[r²SCAN+U and HSE06] Fe2O14P4Sr in P-1: εs = 10.5
[DFT-r2SCAN] HgNd2O4 in C2/m: εs = 12.3
[PBEsol+U] Ruddlesden-Popper Fe2O6Sr3: εs = 19.7
[DFT-r2SCAN] Al2O4Pb in Ama2: εs = 15.7
[r²SCAN and r²SCAN+rVV10] Cl6Cs2LiSc in R-3m: εs = 7.7
[DFT-r2SCAN] BiO3Sc in R3m: εs = 15.3
[DFT-r2SCAN] Ca2O6SbSc in C2/m: εs = 23.4
[DFT-r2SCAN] ordered In0.75Al0.25N in Cm: εs = 11.7
[r²SCAN and r²SCAN+rVV10] Ca5FSb3 in I4/mcm: εs = 21.1
[r²SCAN and r²SCAN+rVV10] AsH4NO2 in P21/c: εs = 7.3
[DFT-r2SCAN] Zn4OS3 in P-43m: εs = 9.4
[DFT-r2SCAN] F7LaSn in P21: εs = 6.5
[r²SCAN+rVV10 and HSE06] MnRb2Te2 in Ibam: εs = 6.8
[r²SCAN and r²SCAN+rVV10] Cs2Hg3I8 in Cm: εs = 9.2
[DFT-r2SCAN] Nd3CuSnS7 in P63: εs = 15.0
[PBEsol+U] α-AgF4K2: εs = 5.9